Relaxed structures from a DFT study of a Si vacancy near the interface of Si2N2O on Si(001)

They can include metastable forms and reference structures, such as a clean host or a free molecule. Learned potentials proposed many of the starting structures, and made any amorphous part.

A periodic cell (H16N100O50Si321, charge -2), relaxed in HSE06:
487
Lattice="11.5491 11.5491 0 -11.5491 11.5491 0 -0.0578 0.2343 28.0609" pbc="T T T"
O -4.21 7.499 0.098
O 7.331 7.476 0.096
N 11.333 11.736 0.178
N -0.217 11.755 0.17
N -8.048 14.838 0.382
N 3.539 14.835 0.359
Si -2.034 3.873 0.746
Si -5.005 11.488 0.688
Si 6.547 11.481 0.685
Si -2.068 15.445 0.775
Si -5.668 7.627 0.879
Si 5.876 7.622 0.868
Si 1.36 7.736 0.918
Si -10.161 11.802 0.911
Si 1.388 11.847 0.901
Si -6.451 15.225 0.945
Si 5.117 15.232 0.939
Si -1.072 7.781 1.025
Si -1.845 11.629 0.989
Si 9.716 11.566 0.999
Si 1.372 19.115 1.065
Si 2.079 3.976 1.164
Si 2.13 15.538 1.166
Si -1.03 19.089 1.298
Si 1.893 9.784 2.043
Si -1.923 5.842 2.104
Si -5.593 9.644 2.109
Si 5.964 9.637 2.105
Si -9.673 9.702 2.078
Si 5.824 13.348 2.126
Si -5.72 13.352 2.132
Si 5.588 5.701 2.191
Si -1.998 13.584 2.248
Si 5.58 17.256 2.194
Si -1.785 9.665 2.259
Si 9.544 13.551 2.259
Si -1.776 21.124 2.279
Si 1.678 2.028 2.422
Si 1.922 5.952 2.372
Si 1.657 13.604 2.4
Si -1.781 17.119 2.456
Si 1.78 17.294 2.616
Si -7.658 9.735 3.392
Si 3.898 9.761 3.378
Si -3.909 5.813 3.45
Si -7.735 13.452 3.494
Si 3.799 13.479 3.483
Si -3.918 17.317 3.475
Si -0.071 5.79 3.613
Si -3.761 9.625 3.573
Si 7.79 9.593 3.579
Si 0.093 9.836 3.621
Si 7.639 13.526 3.599
Si -3.903 13.557 3.595
Si 3.829 5.928 3.69
Si -0.186 13.878 3.736
Si 3.822 17.448 3.686
Si 0.09 21.153 3.679
Si -0.179 2.001 3.757
Si -0.089 16.283 4.314
Si -3.872 3.935 4.896
Si -3.866 7.71 4.911
Si -0.013 7.818 4.906
Si -7.701 7.873 4.918
Si 3.871 7.901 4.912
Si -7.718 11.581 4.89
Si -3.84 11.599 4.904
Si 3.828 11.608 4.876
Si 7.705 11.567 4.912
Si -7.716 15.428 4.866
Si 3.843 15.437 4.886
Si -3.893 15.488 4.935
Si -0.006 19.065 4.9
Si -3.85 19.229 4.924
Si -0.068 3.936 5.042
Si -0.028 11.804 4.952
Si -0.03 23.107 5.005
Si 1.77 15.612 6.012
Si -1.832 15.652 6.063
Si -5.783 11.616 6.248
Si 5.757 11.616 6.247
Si 5.752 15.482 6.248
Si -2.001 3.948 6.331
Si 1.929 3.907 6.265
Si -5.787 7.804 6.288
Si -1.94 7.782 6.286
Si 1.924 7.82 6.261
Si 5.777 7.805 6.294
Si -9.624 11.623 6.295
Si 9.588 11.595 6.332
Si -1.94 11.667 6.298
Si 1.911 11.691 6.264
Si -5.819 15.479 6.26
Si -1.909 19.314 6.291
Si 1.896 19.357 6.271
Si -1.901 13.699 7.506
Si 1.872 13.702 7.497
Si 1.925 2.007 7.642
Si 5.734 5.847 7.633
Si 1.937 5.851 7.597
Si -1.958 9.731 7.649
Si 1.893 9.754 7.623
Si -5.787 13.562 7.609
Si 5.762 13.565 7.603
Si -1.963 17.388 7.637
Si 1.949 17.381 7.562
Si 5.741 17.395 7.628
Si -1.956 5.864 7.674
Si -9.642 9.709 7.654
Si -5.783 9.729 7.652
Si 5.762 9.732 7.655
Si 9.576 9.682 7.679
Si 9.584 13.553 7.655
Si -3.828 13.621 8.92
Si -0.012 13.604 8.917
Si 3.794 13.635 8.906
Si 0.013 17.366 8.933
Si -0.016 2.013 8.987
Si 0.012 5.82 8.97
Si 3.82 5.838 9.002
Si -3.893 5.853 9.013
Si -7.714 9.733 9.013
Si -0.017 9.722 8.996
Si 3.819 9.747 8.994
Si 7.659 9.737 9.045
Si -3.875 9.752 9.025
Si -7.701 13.58 8.989
Si 7.659 13.564 9.005
Si -3.883 17.39 9
Si 3.816 17.378 8.986
Si -0.018 21.254 9.011
Si 0.007 7.75 10.301
Si -3.894 7.792 10.337
Si 3.82 7.783 10.312
Si 7.65 7.773 10.337
Si -3.858 11.724 10.342
Si -0.015 11.694 10.307
Si 3.812 11.731 10.306
Si 0.008 19.275 10.296
Si 3.827 19.314 10.31
Si -0.016 0.105 10.355
Si -0.004 3.914 10.386
Si -7.707 11.689 10.362
Si 7.659 11.681 10.401
Si -7.734 15.47 10.403
Si -3.881 15.468 10.386
Si -0.003 15.474 10.36
Si 3.816 15.472 10.389
Si 7.666 15.467 10.399
Si -1.93 7.749 11.62
Si -1.93 19.289 11.617
Si -5.824 7.749 11.683
Si 5.721 7.747 11.683
Si 1.916 7.78 11.678
Si -9.634 11.723 11.715
Si -5.794 11.711 11.733
Si -1.923 11.684 11.688
Si 1.905 11.742 11.686
Si 5.706 11.709 11.734
Si 9.615 11.666 11.719
Si -1.93 15.459 11.736
Si 1.918 19.319 11.673
Si -1.935 3.906 11.752
Si 1.895 3.912 11.804
Si -5.81 15.445 11.769
Si 5.731 15.447 11.769
Si 1.891 15.465 11.788
Si -9.641 9.75 12.942
Si -1.918 9.684 12.921
Si 1.904 9.77 12.928
Si -1.919 21.213 12.936
Si -1.971 5.876 13.044
Si -5.841 9.706 12.957
Si 5.688 9.703 12.957
Si -1.971 17.421 13.042
Si 1.921 5.889 13.1
Si -5.804 17.384 13.091
Si 1.922 17.433 13.097
Si 5.746 17.386 13.091
Si -1.892 1.993 13.169
Si -1.89 13.549 13.155
Si -5.824 13.576 13.236
Si 1.887 13.564 13.239
Si 5.716 13.576 13.235
Si -9.659 13.556 13.252
Si -3.875 9.564 14.184
Si 7.663 9.564 14.182
Si -7.767 9.713 14.32
Si 3.769 9.713 14.318
Si 0.002 9.845 14.262
Si 0.004 21.382 14.273
Si -3.876 5.794 14.446
Si -0.054 6.005 14.38
Si -3.875 17.343 14.447
Si -0.053 17.553 14.377
Si 3.853 5.815 14.491
Si -3.813 13.503 14.508
Si 7.728 13.5 14.511
Si 3.853 17.365 14.492
Si -0.032 2.047 14.683
Si -7.756 13.54 14.694
Si 3.787 13.546 14.69
Si -0.032 13.601 14.673
Si -3.892 11.381 15.582
Si 7.659 11.378 15.584
Si -3.948 7.768 15.71
Si 3.772 7.818 15.704
Si 7.6 7.768 15.711
Si -0.022 8.015 15.653
Si 3.777 19.367 15.708
Si -0.02 19.556 15.664
Si 0.002 4.2 15.84
Si 0.003 15.751 15.838
Si -3.742 3.907 15.883
Si -7.754 11.445 15.904
Si 3.795 11.449 15.897
Si -0.108 11.505 15.933
Si -3.738 15.455 15.883
Si -0.105 23.047 15.94
Si 3.809 4.012 16.068
Si 3.809 15.562 16.069
Si -1.997 8.239 16.897
Si -5.704 10.693 16.888
Si 5.844 10.696 16.886
Si -1.997 19.784 16.902
Si -5.895 8.177 17.049
Si 5.651 8.18 17.044
Si 1.85 7.872 17.075
Si 1.854 19.419 17.084
Si -2.185 11.13 17.154
Si 9.367 11.127 17.158
Si -5.654 15.217 17.22
Si 5.895 15.221 17.223
Si -1.825 4.441 17.294
Si 1.802 4.643 17.318
Si -9.718 11.102 17.269
Si 1.831 11.108 17.256
Si -1.821 15.989 17.297
Si 1.803 16.195 17.317
N 1.686 6.305 18.02
N 1.905 9.449 17.979
N -2.452 9.603 18.04
N 9.101 9.6 18.045
O -2.267 12.556 18.004
O 9.289 12.555 18.007
N 1.692 17.854 18.028
N 1.909 20.993 17.994
H -1.513 3.372 18.265
N -5.469 13.741 18.257
N 6.09 13.743 18.256
H -1.508 14.918 18.263
Si -1.78 6.598 18.447
O -6.221 7.254 18.413
O 5.326 7.255 18.406
O 1.508 3.491 18.475
O 1.502 15.047 18.473
Si -1.775 18.144 18.455
N -9.613 12.197 18.624
N 1.942 12.208 18.605
N -5.245 16.235 18.619
N 6.305 16.237 18.625
Si -5.399 12.042 18.725
Si 6.158 12.045 18.723
N -3.286 7.17 19.08
N -3.282 18.717 19.085
Si 1.733 2.204 19.424
Si 5.499 5.974 19.412
Si 1.734 13.758 19.417
Si 5.501 17.524 19.421
Si -3.247 8.863 19.469
Si 8.308 8.86 19.475
Si -2.705 13.005 19.486
Si 8.849 13.005 19.489
Si -4.911 14.807 19.5
Si 6.643 14.807 19.503
N -0.528 7.045 19.632
N -6.692 11.209 19.608
N 4.861 11.214 19.602
N -0.522 18.587 19.643
Si 1.117 6.554 19.674
Si 1.662 9.453 19.685
Si -8.235 11.883 19.731
Si 3.319 11.892 19.712
Si 1.123 18.095 19.686
Si 1.666 20.994 19.701
H -3.644 6.69 19.898
O -4.732 9.392 19.936
O 6.824 9.396 19.935
N -4.059 12.029 19.876
N 7.496 12.029 19.877
H -3.642 18.236 19.903
N 4.107 5.131 19.991
O 0.088 9.648 20.039
N -8.178 13.594 19.976
N 3.375 13.601 19.965
N -3.31 14.562 19.96
N 8.244 14.562 19.967
N 4.113 16.681 20.006
O 0.092 21.19 20.052
N 2.111 7.906 20.335
O -1.429 12.72 20.441
O 10.122 12.718 20.447
N 2.113 19.448 20.352
N -9.015 10.611 20.634
N 2.529 10.625 20.61
Si -0.702 8.394 20.717
Si -7.432 14.963 20.661
Si 4.122 14.961 20.666
Si -0.696 19.934 20.731
N 1.342 5.31 20.776
O -5.285 6.48 20.827
O 6.261 6.478 20.817
Si -6.035 10.013 20.758
Si 5.518 10.019 20.752
O -5.841 14.669 20.839
O 5.713 14.663 20.84
N 1.351 16.85 20.785
N 0.805 2.492 20.933
N -2.317 8.801 20.932
N 0.809 14.036 20.928
N -2.313 20.342 20.94
Si 2.998 5.475 21.236
Si 3.003 17.018 21.254
N -6.822 8.593 21.449
N 4.73 8.596 21.433
Si -0.704 2.064 21.594
Si -4.059 11.887 21.593
Si 7.495 11.883 21.595
Si -0.703 13.616 21.586
Si -3.117 3.253 21.683
Si -3.118 14.807 21.675
O -1.508 3.488 21.787
Si 1.342 3.899 21.79
Si 3.079 8.133 21.803
O -1.509 15.04 21.773
Si 1.35 15.434 21.797
Si 3.076 19.674 21.825
N 3.059 3.883 21.874
N 3.068 15.423 21.885
N -5.526 11.14 21.995
N 6.023 11.146 21.99
H -3.857 4.426 22.128
Si -5.644 7.445 22.115
Si 5.905 7.447 22.102
H -3.857 15.98 22.117
O -0.043 8.159 22.184
O -0.038 19.708 22.202
Si -9.128 10.757 22.314
Si 2.419 10.779 22.286
N -2.843 10.978 22.34
N 8.709 10.971 22.345
N 3.068 6.582 22.507
Si -2.863 9.294 22.477
Si 8.687 9.287 22.483
N -3.511 13.316 22.483
N 8.042 13.31 22.489
N 3.067 18.125 22.526
N -4.374 8.464 22.743
N 7.171 8.465 22.739
O 3.612 11.72 22.737
O -10.469 11.433 22.846
O 1.082 11.446 22.84
O -7.937 11.698 22.765
N -8.975 9.233 23.022
N 2.574 9.253 22.983
N -0.798 1.416 23.212
Si -6.415 11.864 23.242
Si 5.131 11.885 23.228
N -0.8 12.971 23.204
N 0.799 4.256 23.432
Si -2.411 12.267 23.407
Si 9.139 12.257 23.414
N -6.395 13.576 23.398
N 5.144 13.595 23.391
H -5.519 14.076 23.437
H 6.017 14.098 23.444
N 0.793 15.786 23.425
N -6.168 6.384 23.48
N 5.382 6.384 23.463
H -4.73 8.768 23.648
H 6.803 8.776 23.637
Si -0.463 8.058 23.748
Si -0.466 19.591 23.764
Si 0.811 1.089 23.898
O -3.605 6.045 23.879
N -1.814 9.128 23.907
Si 0.809 12.65 23.895
O -3.608 17.587 23.869
N -1.819 20.662 23.916
Si 3.776 5.971 23.988
N -1.029 6.487 23.965
N -9.364 13.688 23.964
N 2.176 13.701 23.98
Si 3.77 17.528 24.015
N -1.032 18.02 23.957
Si -7.694 14.148 24.316
Si 3.84 14.159 24.316
N 3.487 4.315 24.445
Si -0.241 5.085 24.426
Si -0.253 16.61 24.41
N 3.476 15.875 24.469
Si -5.024 5.963 24.63
Si 2.173 9.341 24.642
Si -5.026 17.521 24.62
Si 1.879 3.695 24.694
Si 1.861 15.268 24.734
Si 2.146 20.864 24.684
Si -2.349 5.927 24.848
N 0.871 8.186 24.84
N -6.13 11.348 24.834
N 5.423 11.36 24.816
Si -2.354 17.468 24.841
H -9.87 10.644 24.934
H 1.725 10.669 24.935
N -3.017 11.58 24.907
N 8.536 11.565 24.914
N 0.85 19.706 24.882
N -1.676 4.343 25.036
N -1.69 15.885 25.034
H -6.31 10.404 25.145
H 5.237 10.415 25.119
Si -2.342 10.042 25.276
Si 9.215 10.03 25.287
O -5.013 16.035 25.258
O 6.56 16.019 25.255
N 3.21 6.794 25.398
O 0.547 12.247 25.442
N 3.2 18.356 25.423
O -10.987 12.258 25.455
O 3.426 9.299 25.741
O -5.114 7.118 25.776
O 6.438 7.14 25.756
O -8.207 9.298 25.842
N 0.747 16.962 25.817
N 0.715 5.48 25.851
Si 1.517 6.96 25.868
Si 1.503 18.469 25.905
N -7.434 13.606 25.976
N 4.125 13.609 25.97
O -3.468 9.184 26.089
O 8.102 9.188 26.127
Si -6.127 12.524 26.083
Si 5.427 12.524 26.074
N -4.685 13.506 26.145
N 6.876 13.498 26.154
O -2.645 18.234 26.24
O -2.647 6.677 26.257
O -1.142 10.487 26.282
N -1.754 13.291 26.346
N 9.804 13.275 26.339
O -1.123 22.025 26.279
N 1.639 3.21 26.352
Si -3.289 12.535 26.384
Si 8.268 12.519 26.391
N 1.631 14.727 26.379
Si -1.778 3.419 26.465
Si -1.792 14.988 26.484
Si -3.854 7.71 26.609
Si -0.576 12.023 26.553
Si 10.984 12.011 26.557
Si -4.672 15.171 26.619
Si 6.891 15.162 26.622
Si -3.852 19.257 26.612
Si 3.535 7.947 26.653
Si 3.49 19.472 26.722
Si -8.613 13.943 27.168
Si 2.952 13.938 27.171
Si 0.813 4.392 27.273
Si 0.811 15.917 27.303
N -3.162 3.861 27.387
N 1.976 7.647 27.389
N -3.185 15.435 27.383
O -6.099 11.669 27.473
O 5.464 11.659 27.461
N 1.95 19.083 27.474
O -5.779 15.753 27.598
O 5.814 15.78 27.607
N -0.751 3.979 27.704
O 4.698 8.023 27.731
H -1.538 8.164 27.675
N -0.773 15.566 27.718
O -6.859 8.017 27.756
O -9.148 12.522 27.806
O 2.426 12.51 27.802
N -3.41 11.83 28.006
N 8.152 11.814 28.015
H -1.563 19.186 27.965
